Task: estimate the r2SCAN+rVV10 result for LiBeBr$_3$ (No. 12).
Answer: formation energy from the elements -1.35 eV per atom

Task: estimate the DFT (r2SCAN) result for Na$_2$ZnS$_2$ (No. 72).
Answer: formation energy from the elements -1.17 eV per atom

Q: What does DFT (r2SCAN) give for BaCu$_2$Ge$_2$O$_7$ (No. 62)?
A: The formation energy from the elements is -1.77 eV per atom.

Q: What does DFT (r2SCAN) give for KMg(CO$_3$)F (No. 174)?
A: The formation energy from the elements is -2.44 eV per atom.

Q: What does DFT (r2SCAN) give for Sc$_2$OS (No. 194)?
A: The formation energy from the elements is -2.53 eV per atom.

Task: estimate the DFT-PBE result for Li$_2$Ba$_3$CuAs$_3$ (No. 187).
Answer: formation energy from the elements -0.91 eV per atom

Task: estimate the r2SCAN+rVV10 result for BC2N (Amm2).
Answer: formation energy from the elements -0.46 eV per atom

Task: estimate the DFT (r2SCAN) result for Sr$_2$PdH$_6$ (No. 69).
Answer: formation energy from the elements -0.53 eV per atom

Q: What does HSE06+D3 give for GaTeI (Pnnm)?
A: The formation energy from the elements is -0.48 eV per atom.

Task: estimate the r2SCAN+rVV10 result for Hg$_4$SbCl$_5$ (No. 1).
Answer: formation energy from the elements -0.68 eV per atom

Task: estimate the r2SCAN+D4 result for SbAsS3 (Pna21).
Answer: formation energy from the elements -0.21 eV per atom

Q: What does DFT (r2SCAN) give for KCuZrSe3 (Cmcm)?
A: The formation energy from the elements is -1.33 eV per atom.

Q: What does r2SCAN+D4 give for PBr3 (R-3)?
A: The formation energy from the elements is -0.39 eV per atom.

Q: What does r2SCAN+rVV10 give for Li$_2$HgIn$_2$ (No. 139)?
A: The formation energy from the elements is -0.28 eV per atom.

Task: estimate the r2SCAN+rVV10 result for KNa$_2$AgBr$_4$ (No. 119).
Answer: formation energy from the elements -1.46 eV per atom

Q: What does r2SCAN+rVV10 give for BaNbS3 (P63/mmc)?
A: The formation energy from the elements is -1.77 eV per atom.

Task: estimate the DFT (r2SCAN) result for Al4As2O9 (P-3c1).
Answer: formation energy from the elements -2.61 eV per atom

Q: What does vdW-DF-cx give for Tm$_2$GeI$_2$ (No. 166)?
A: The formation energy from the elements is -1.23 eV per atom.

Task: estimate the DFT (r2SCAN) result for SrRhGe$_3$ (No. 107).
Answer: formation energy from the elements -0.60 eV per atom

Q: What does DFT (r2SCAN) give for Li$_2$CaRh (No. 225)?
A: The formation energy from the elements is -0.06 eV per atom.

Q: What does DFT (r2SCAN) give for CsPt4P2 (Cmmm)?
A: The formation energy from the elements is -0.56 eV per atom.

Q: What does DFT (r2SCAN) give for Pd2FeSn (Fm-3m)?
A: The formation energy from the elements is -0.27 eV per atom.

Task: estimate the DFT (r2SCAN) result for Li$_2$CoN (No. 191).
Answer: formation energy from the elements -0.34 eV per atom

Task: estimate the DFT (r2SCAN) result for LiSrH$_2$I (No. 107).
Answer: formation energy from the elements -0.91 eV per atom